When Si on Hf's site near the interface of amorphous HfO2 on amorphous In3GaZn2O8 (0.2 Å into the amorphous In3GaZn2O8 from interface 1, at a site bonded to 6 O) is calculated with HSE06 (remark: one site in one model; the glass itself may hold the carrier; includes a wider rearrangement of the stack; involves a charge at which the stack's own anions bond to each other; not converged with the cell's size; this method missed its lab check), the transition level above valence band of amorphous In3GaZn2O8 (+2/0) is 0.97 eV, the transition level below conduction band of amorphous In3GaZn2O8 (+2/0) is 1.29 eV, the transition level above valence band of amorphous HfO2 (+2/0) is 1.38 eV and the transition level below conduction band of amorphous HfO2 (+2/0) is 4.17 eV. We ran HISS on O-site C with added H close to the a-Al2O3/a-In3GaZn2O8 interface (2.3 Å into the amorphous In3GaZn2O8 from interface 1) (remark: one site in one model; one charge is only metastable; the glass itself may hold the carrier; the passivant doesn't stay bonded at the defect; includes a wider rearrangement of the stack; an unsure charge correction; the same calculation in HSE06 missed its lab check) and found that its transition level above valence band of amorphous In3GaZn2O8 (+5/-1) is 3.24 eV.